First-principles data

Within r²SCAN, the (0001) surface plane of Ga2NiZr6 (P-62m) is found to have a surface energy of 1.81 J/m².